Computed values

Task: estimate the optB88-vdW result for the (001) surface plane of W₂Mo [I4/mmm] (4.7 Å film).
Answer: near-Fermi-level density of states (DOS, window half-width ≈ 0.2 eV) 1.989 states/eV per atom

Q: What does revPBE give for the (11-20) surface of LuCoTeSe [P3m1] (3.7 Å film)?
A: The near-Fermi-level density of states (DOS, window half-width ≈ 0.2 eV) is 1.079 states/eV per atom.

Task: estimate the PBEsol result for the (11-20) surface of HfZrCN [R3m] (6.5 Å film).
Answer: near-Fermi-level density of states (DOS, window half-width ≈ 0.2 eV) 0.484 states/eV per atom

Q: What does PBE give for the (010) surface plane of ZrTi₂N₃ [Immm] (8.7 Å film)?
A: The near-Fermi-level density of states (DOS, window half-width ≈ 0.2 eV) is 0.477 states/eV per atom.

Q: What does PBE give for a (0001)-cut slab of Rh (about 11 Å thick, with Pd for the outermost Rh)?
A: The near-Fermi-level density of states (DOS, window half-width ≈ 0.2 eV) is 1.937 states/eV per atom.

Q: What does WC give for the (0001) surface plane of δ-Al₃Ni₂ (4.9 Å film) (remark: doubtful)?
A: The near-Fermi-level density of states (DOS, window half-width ≈ 0.2 eV) is 0.400 states/eV per atom.

Q: What does PBEsol give for Si₂CGe [P3m1]?
A: The near-Fermi-level density of states (DOS, window half-width ≈ 0.2 eV) is 0.162 states/eV per atom and the Fermi velocity averaged over the Fermi surface is 4.723 10⁵ m/s.

Q: What does PBE give for the (001) surface plane of TiVSi₄ [P2/c] (8.1 Å film)?
A: The near-Fermi-level density of states (DOS, window half-width ≈ 0.2 eV) is 0.646 states/eV per atom.

Task: estimate the PBE result for a (111)-cut slab of Co (about 10 Å thick) (remark: doubtful: a missing or small moment may come from starting with too little spin, or none).
Answer: near-Fermi-level density of states (DOS, window half-width ≈ 0.2 eV) 2.564 states/eV per atom

Task: estimate the r2SCAN result for tetragonal FeTe [P4/nmm].
Answer: near-Fermi-level density of states (DOS, window half-width ≈ 0.2 eV) 0.543 states/eV per atom, Fermi velocity averaged over the Fermi surface 4.334 10⁵ m/s, spin polarization near the Fermi level 31.57 % and maximum local spin moment 2.536 μB
In experiments on it, the ordered moment is 2.3 μB (for Fe, approximate).

Q: What does LDA give for the (001) surface plane of C49-TiSi₂ (8.8 Å film)?
A: The near-Fermi-level density of states (DOS, window half-width ≈ 0.2 eV) is 0.345 states/eV per atom.

Task: estimate the PBEsol result for the (110) surface of Cu [Fm-3m] (3.8 Å film) (remark: doubtful).
Answer: near-Fermi-level density of states (DOS, window half-width ≈ 0.2 eV) 0.362 states/eV per atom